{"formula": "ReWS₂Se₂", "sg": "P3m1", "xc": "PBE+D3(BJ)", "volumetric mass density [g/cm3]": 8.940, "average nearest-neighbor distance ⟨dNN⟩ [Å]": 2.443, "lattice parameter a [Å]": 3.188, "lattice parameter c [Å]": 12.50, "mean distance between the rhenium site and the 6 closest atoms [Å]": 2.472}
{"formula": "SnGe", "sg": "P6₃/mmc", "xc": "DFT (PBE)", "volumetric mass density [g/cm3]": 6.317, "average nearest-neighbor distance ⟨dNN⟩ [Å]": 2.930, "lattice parameter a [Å]": 4.102, "lattice parameter c [Å]": 6.903, "shortest Sn–X distance (X any atom) [Å]": 2.930}
{"formula": "rocksalt InN", "experimental value": "InN (wurtzite, P63mc): density = 6.88 g/cm³ (300 K)", "xc": "DFT (PBEsol)", "volumetric mass density [g/cm3]": 8.560, "average nearest-neighbor distance ⟨dNN⟩ [Å]": 2.320, "lattice parameter a [Å]": 4.641, "mean distance between the indium site and the 6 closest atoms [Å]": 2.320}
{"formula": "PbTaAsO6", "sg": "P312", "xc": "DFT (PBE)", "volumetric mass density [g/cm3]": 7.258, "average nearest-neighbor distance ⟨dNN⟩ [Å]": 1.973, "lattice parameter a [Å]": 5.213, "lattice parameter c [Å]": 5.434, "mean distance between the tantalum site and the 6 closest atoms [Å]": 2.006}
{"formula": "Ag₂YBaO₅", "sg": "P4/mmm", "xc": "DFT (PBE)", "volumetric mass density [g/cm3]": 6.489, "average nearest-neighbor distance ⟨dNN⟩ [Å]": 2.234, "lattice parameter a [Å]": 4.104, "lattice parameter c [Å]": 7.929, "mean distance between the silver site and the 5 closest atoms [Å]": 2.116}
{"formula": "AlSi₂Se₆", "sg": "C222", "xc": "DFT (PBEsol)", "volumetric mass density [g/cm3]": 3.177, "average nearest-neighbor distance ⟨dNN⟩ [Å]": 2.295, "lattice parameter a [Å]": 6.746, "unit cell dimension b [Å]": 11.23, "lattice parameter c [Å]": 7.689, "mean distance between the selenium site and the 2 closest atoms [Å]": 2.327}
{"formula": "GaLiSTe", "sg": "Pm", "xc": "DFT (PBE)", "remark": "doubtful: the cell's symmetry or starting geometry may have kept it from a lower structure", "volumetric mass density [g/cm3]": 3.807, "average nearest-neighbor distance ⟨dNN⟩ [Å]": 2.453, "lattice parameter a [Å]": 5.857, "unit cell dimension b [Å]": 3.829, "lattice parameter c [Å]": 9.213, "β angle of the conventional unit cell [degrees]": 93.91}
{"formula": "CrNaS₂", "sg": "C2/m", "experimental value": "CrNaS2 (caswellsilverite, R-3m): density = 3.3 g/cm³ (calculated from cell, X-ray)", "xc": "DFT (PBE)", "volumetric mass density [g/cm3]": 3.220, "average nearest-neighbor distance ⟨dNN⟩ [Å]": 2.535, "lattice parameter a [Å]": 6.118, "unit cell dimension b [Å]": 3.581, "lattice parameter c [Å]": 6.874, "β angle of the conventional unit cell [degrees]": 107.7}
{"formula": "Mg₄As₂O₉", "sg": "P3̄c1", "case": "P3̄c1 site ordering, fraction of unlike pairs = 67%", "xc": "DFT (PBE)", "volumetric mass density [g/cm3]": 4.229, "average nearest-neighbor distance ⟨dNN⟩ [Å]": 1.904, "lattice parameter a [Å]": 5.115, "lattice parameter c [Å]": 13.55}
{"formula": "AlTa3", "sg": "R-3m", "xc": "DFT (PBEsol)", "volumetric mass density [g/cm3]": 13.78, "average nearest-neighbor distance ⟨dNN⟩ [Å]": 2.778, "lattice parameter a [Å]": 9.253, "lattice parameter c [Å]": 2.778, "mean distance between the tantalum site and the 8 closest atoms [Å]": 2.815}
{"formula": "SnTiPbSrO₆", "sg": "P4mm", "xc": "DFT (PBEsol)", "volumetric mass density [g/cm3]": 7.225, "average nearest-neighbor distance ⟨dNN⟩ [Å]": 2.097, "lattice parameter a [Å]": 3.985, "lattice parameter c [Å]": 8.068, "mean distance between the lead site and the 12 closest atoms [Å]": 2.890}
{"formula": "Hf2S3Se", "sg": "P3m1", "xc": "rVV10", "volumetric mass density [g/cm3]": 6.278, "average nearest-neighbor distance ⟨dNN⟩ [Å]": 2.591, "lattice parameter a [Å]": 3.698, "lattice parameter c [Å]": 11.88, "mean distance between the hafnium site and the 6 closest atoms [Å]": 2.603}